With r2SCAN+SOC, we obtain for the (010) surface of LaY4P5 (Immm) (11.4 Å film) a surface energy of 0.74 J/m².
Calculations on MnFeB8 (P2/m, no. 10) with DFT-r2SCAN yield a Poisson's ratio (Hill average) of 0.171, a longitudinal speed of sound in a polycrystal of 11.45 km/s, a transverse speed of sound in a polycrystal of 7.209 km/s and an elastic Debye temperature of 1226 K.
Calculations on the LaPd2Au(001) surface (Pmma, no. 51) (film 6.8 angstroms in thickness) with DFT-r2SCAN yield a calculated band gap of 0.00 eV.
With DFT-r2SCAN, we obtain for a Ga atom occupying a Sn lattice site in SrSn2 (P-3m1, no. 164) (substitution level 1/18) a lattice constant a of 4.563 Å, a lattice constant c of 5.430 Å, a mean distance from the doped site to its 3 nearest neighbours of 2.768 Å and a change in volume per atom of -1.442 %.
With rVV10, we obtain for Hf2ZrS4Te2 (P-3m1, no. 164) a density of states within about 0.4 eV of the Fermi level of 0.267 states/eV per atom.
With DFT-r2SCAN, we obtain for a neutral Ga-on-Zr antisite in LiZrPtGa (F-43m) (32-atom cell, from the pure elements) a formation energy of 2.06 eV.
Calculations on NiPd3Cu8Si4 (Immm, no. 71) with PET-OMat-S (machine-learned potential) yield a formation energy of -0.21 eV per atom.
With DFT-r2SCAN, we obtain for the (11-20) surface of Cd2Hg3S2Te3 (R3m) (4.4 Å film) a surface energy of 0.15 J/m².
With DFT-PBEsol, we obtain for the Hf2N(10-10) surface (P-3m1, no. 164) (film 13.9 angstroms in thickness) a surface energy of 2.77 J/m².
With DFT-HSE06, we obtain for the InGa2As3(110) surface (C2221, no. 20) (film 16.5 angstroms in thickness) a surface energy of 0.87 J/m².
With DFT-HSE06, we obtain for the (101) surface of Ti5PdSb2 (I4/mcm) (11.5 Å film) a calculated band gap of 0.00 eV.
Calculations on the ScZrPSe(11-20) surface (R3m, no. 160) (film 9.2 angstroms in thickness) with DFT-HSE06 (remark: doubtful: it includes the strain energy of another functional's geometry) yield a surface energy of 1.38 J/m².
Calculations on In3GaP2As2 (Fmm2) with DFT-HSE06 yield a calculated widest gap near the Fermi level of 1.002 eV and a calculated gap between filled and empty levels of 1.002 eV.
Calculations on the CdHg2Te3(100) surface (I-4m2, no. 119) (film 4.6 angstroms in thickness) with HISS yield an ionization potential of 5.81 eV.
Calculations on ordered SrS0.25Te0.625Se0.125 (Immm, no. 71) with DFT-PBEsol yield a volume of 33.0 Å³ per atom.
With DFT-HSE06, we obtain for the Mg4La2PtCu(010) surface (Amm2, no. 38) (film 6.5 angstroms in thickness) a density of states within about 0.2 eV of the Fermi level of 0.503 states/eV per atom.
With revTPSS, we obtain for Zr6B3N2 (C2/m, no. 12) (remark: doubtful: it includes the strain energy of another functional's geometry) a formation energy of -1.02 eV per atom.
Calculations on CN (Pnnm, no. 58) with DFT-HSE06 yield a calculated band gap of 5.37 eV.
Calculations on a Cd atom occupying a Si lattice site in A15 Mo3Si (Pm-3n, no. 223) (doped with 25% cadmium) with DFT-r2SCAN yield a density of states within about 0.4 eV of the Fermi level of 0.462 states/eV per atom.
Calculations on the PbCdSnS3(11-20) surface (P3m1, no. 156) (film 8.1 angstroms in thickness) with DFT-HSE06 yield an ionization potential of 5.17 eV.
With DFT-r2SCAN, we obtain for a S atom occupying an O lattice site (site 1 of 9) in TiO (Pm, no. 6) (substitution level 1/18) a lattice constant a of 7.752 Å, a lattice constant b of 2.878 Å, a lattice constant c of 8.806 Å, a mean distance from the doped site to its 5 nearest neighbours of 2.251 Å and a change in volume per atom of 3.245 %.
With rVV10, we obtain for a Zr atom occupying a Ti lattice site in TiSn3S5Se3 (Pm, no. 6) (substitution level 1/4) a calculated gap between filled and empty levels of 0.000 eV.
Calculations on the Nb2V2CN3(11-20) surface (P3m1, no. 156) (film 5.8 angstroms in thickness) with DFT-HSE06 yield a net magnetic moment of 0.40 μB per atom.
With WC, we obtain for NaIBr3 (P-1, no. 2) (remark: doubtful: it includes the strain energy of another functional's geometry) a formation energy of -0.88 eV per atom.
Calculations on a Fe atom occupying a Sn lattice site in RuSn2 (I4/mcm, no. 140) (substitution level 1/16) with PBEsol+DMFT yield a largest lasting moment of a d shell in the paramagnet of 2.836 μB and a largest instantaneous moment of a d shell of 2.954 μB.
With N12, we obtain for In4AsNSb2 (Pm, no. 6) a formation energy of 0.15 eV per atom.
Calculations on a neutral B vacancy defect in GdRu3B2 (P6/mmm, no. 191) (simulation box of 36 atoms) with DFT-PBEsol yield a mean outward shift of the defect site's first shell of neighbours of 0.023 Å and a largest shift of a host atom of 0.125 Å.
Calculations on a neutral Ga vacancy defect (site 4 of 4) in ordered GaSe0.75S0.25 (Pmn21, no. 31) (relative to the pure elements, supercell of 32 atoms) with DFT (LDA) yield a formation energy of 2.56 eV.
With DFT-r2SCAN, we obtain for the Pd2CuAl3(11-20) surface (P-3m1, no. 164) (film 4.3 angstroms in thickness) a surface energy of 1.30 J/m².
With DFT-r2SCAN, we obtain for the ordered PdIn0.5Ga0.5(110) surface (P4/mmm, no. 123) (film 10.9 angstroms in thickness) a calculated band gap of 0.00 eV.
Calculations on Al substituting for Cr in rock-salt CrN (Fm-3m) (6.25% Al) with HLE17 (remark: not the ground state) yield a density of states within about 0.4 eV of the Fermi level of 0.244 states/eV per atom, a spin polarisation near the Fermi level of 79.84 %, a net spin moment of the cell of 44.67 μB and a largest spin moment on one atom of 3.053 μB.
Calculations on a Lu atom occupying an Y lattice site in YIr2GaSi (P4/nmm, no. 129) (substitution level 1/8) with r2SCAN+SOC yield a density of states within about 0.4 eV of the Fermi level of 0.448 states/eV per atom.